Computed values

| Compound | Case | Theory | Remark | Result |
|---|---|---|---|---|
| the aqueous cleavage of the Sn-O bond of Sn(OH)-OSnOH (a cluster model of SnO) by H2O2 (keeping its O-O bond) | 3 further explicit waters, etchant at 1 mol/L, an alternative to the lowest path found, direct path with no adduct | LC-ωPBE-D3(BJ)/SMD//B3LYP-D4 | this method missed its lab check; the metal has fewer neighbors than in many solids, so may react far more easily than its film; the metal may hold too few waters; ωB97M-V's barriers on metals are below measured ones; forms with a further bridge, which can be much lower, were left out | Gibbs free energy of activation ΔG‡ at 25 °C for the greatest climb from the reactants or any previously reached minimum 44.7 kJ/mol |
| aqueous cleavage of the Si-O bond of Si(OH)3-OAl(OH)3⁻ (a cluster model of a silicate of Al) by water (helped by H3PO4) | with 3 extra explicit water molecules and 1 M etchant, via an associative route other than the lowest route identified | ωB97M-V/SMD//B3LYP-D4 | this method missed its lab check; the metal has fewer neighbors than in many solids, so may react far more easily than its film; the metal may hold too few waters; forms with a further bridge, which can be much lower, were left out | Gibbs free energy of activation ΔG‡ at 25 °C for the greatest climb from the reactants or any previously reached minimum 76.1 kJ/mol |
| Si–Si bond scission by HF2⁻ in water for the silicon model cluster Si(OH)3–SiH2SiH3 | with 3 extra explicit water molecules and 1 M etchant, via an associative route | r2SCAN-D4/SMD//B3LYP-D4 | this method missed its lab check | Gibbs free energy of activation ΔG‡ at 25 °C for the greatest climb from the reactants or any previously reached minimum 47.7 kJ/mol; per-bond log10 TST rate (rate in s⁻¹) for 1 M etchant at T = 25 °C 4.4 |
| HF2⁻ attack on a Zr(OH)3-OZr(OH)3 cluster representing ZrO2 with Zr–O bond rupture in aqueous medium | 4 extra explicit H2O, [etchant] = 1 M, incoming ligand coordinates to the metal first | PBE0-D3(BJ)/SMD//B3LYP-D4 | this method missed its lab check; the metal has fewer neighbors than in many solids, so may react far more easily than its film; the metal may hold too few waters; ωB97M-V's barriers on metals are below measured ones; forms with a further bridge, which can be much lower, were left out | Gibbs free energy of activation ΔG‡ at 25 °C for the greatest climb from the reactants or any previously reached minimum 53.6 kJ/mol; per-bond log10 TST rate (rate in s⁻¹) for 1 M etchant at T = 25 °C 3.4 |
| aqueous H2O2–NH3 oxidation of the Ge–H bond of Ge(GeH3)3–H as a molecular model of germanium | 3 additional explicit water molecules, 1 M preassociated etchant, single-step oxidation | r2SCAN-D4/SMD//B3LYP-D4 | this method missed its lab check; ωB97M-V's barriers for Ge and SiGe are far above those from measured etch rates | Gibbs free energy of activation ΔG‡ at 25 °C for the greatest climb from the reactants or any previously reached minimum 86.4 kJ/mol; common logarithm of the transition-state theory (TST) rate per bond per second with 1 molar pre-associated etchant at 25 °C -2.3 |
| water-induced Si-C bond scission in the Si(OH)3-CH2SiH3 cluster model of SiC or SiCO in aqueous solution | 6 further explicit waters, in pure water, a second alternative to the lowest path found, direct path with no adduct | LC-ωPBE-D3(BJ)/SMD//B3LYP-D4 | this method missed its lab check | Gibbs free energy of activation ΔG‡ at 25 °C for the greatest climb from the reactants or any previously reached minimum 193.0 kJ/mol |
| aqueous reaction of the HF2⁻ ion with Zr(OH)3-NHZr(OH)3 (a model cluster for the oxidised surface of zirconium nitride) that breaks the Zr–N bond | 3 extra explicit H2O, [etchant] = 1 M, incoming ligand coordinates to the metal first | r2SCAN-D4/SMD//B3LYP-D4 | this method missed its lab check; the metal has fewer neighbors than in many solids, so may react far more easily than its film; the metal may hold too few waters; ωB97M-V's barriers on metals are below measured ones; forms with a further bridge, which can be much lower, were left out | Gibbs free energy of activation ΔG‡ at 25 °C for the greatest climb from the reactants or any previously reached minimum 61.4 kJ/mol; per-bond log10 TST rate (rate in s⁻¹) for 1 M etchant at T = 25 °C 2.0 |
| aqueous Si-C hydrolysis of low-k OSG (cluster model Si(OH)3-CH3) | no further explicit waters, etchant at 1 mol/L, an alternative to the lowest path found, dissociative path | DLPNO-CCSD(T)/CBS//B3LYP-D4 plus ωB97M-V/SMD solvation | this method missed its lab check | Gibbs free energy of activation ΔG‡ at 25 °C for the greatest climb from the reactants or any previously reached minimum 238.7 kJ/mol |
| the aqueous cleavage of the Si-N bond of SiF2-NH in the ring SiF2NH(SiH2NH) (a cluster model of silicon nitride) by F⁻ | 3 further explicit waters, etchant at 1 mol/L, associative path | LC-ωPBE-D3(BJ)/SMD//B3LYP-D4 | this method missed its lab check; ωB97M-V's Si-N barriers are far below those from measured etch rates | Gibbs free energy of activation ΔG‡ at 25 °C for the greatest climb from the reactants or any previously reached minimum 36.9 kJ/mol; per-bond log10 TST rate (rate in s⁻¹) for 1 M etchant at T = 25 °C 6.3 |
| the aqueous cleavage of the Si-Ge bond of SiH3-GeH3 (a cluster model of SiGe) by NH2O⁻ | 3 further explicit waters, etchant at 1 mol/L, associative path | PBE0-D3(BJ)/SMD//B3LYP-D4 | this method missed its lab check; ωB97M-V's barriers for Ge and SiGe are far above those from measured etch rates | Gibbs free energy of activation ΔG‡ at 25 °C for the greatest climb from the reactants or any previously reached minimum 51.7 kJ/mol; per-bond log10 TST rate (rate in s⁻¹) for 1 M etchant at T = 25 °C 3.7 |
| Si-N bond scission by aqueous H2SO4 in Si(NHSiH3)3-NH2 (a model cluster for Si3N4) | explicit solvation by 3 extra waters, 1 molar etchant in preassociated form, associative channel, distinct from the lowest channel identified | ωB97M-V/SMD//B3LYP-D4 | this method missed its lab check; rough, as a constrained structure stands in for a saddle; ωB97M-V's Si-N barriers are far below those from measured etch rates | Gibbs free energy of activation ΔG‡ at 25 °C for the greatest climb from the reactants or any previously reached minimum 72.9 kJ/mol |
| the aqueous cleavage of the Si-P bond of SiH2(OH)-PH2 (a cluster model of phosphorus-doped silicon) by F⁻ with NH4⁺ | 3 further explicit waters, etchant at 1 mol/L, its parts already together, an alternative to the lowest path found, associative path | r2SCAN-D4/SMD//B3LYP-D4 | this method missed its lab check | Gibbs free energy of activation ΔG‡ at 25 °C for the greatest climb from the reactants or any previously reached minimum 50.5 kJ/mol |